## amorphous hydrogenated silicon-rich nitride (SiN:H) with 13 atomic percent hydrogen (simulation cell Si52N56H16), reaction Si-Si + H2O → Si-OH + H-Si of one molecule with one Si-Si bond, at one 2.6 Å bond selected for low transition-state energy, attacked Si coordinated by 2 N and 2 Si, leaving Si by 1 N and 3 Si, its other bonds at 109°, 112° and 126° to the breaking bond
rev-vdW-DF2 on r²SCAN+rVV10 geometries results
remark: barely checked against measurements; the glass is a bond-switching model; probably about 0.2 eV too low, to judge by coupled cluster on molecules
energy of the transition state with respect to the separated reactants (free molecule and glass): 0.29 eV
ΔE‡ relative to the molecule's lowest minimum beside the bond: 0.96 eV

## a free-standing (111) film of 4 cation layers cut from polar orthorhombic (Pca21) ZrO2, polar axis c, bare
PBEsol on r²SCAN+rVV10 geometries results
remark: not checked against measurements
energy of the parent bulk crystal relative to the bulk monoclinic (P21/c) phase: 52.3 meV per cation
vacuum level of the positively polarized surface relative to the negatively polarized surface: -0.97 eV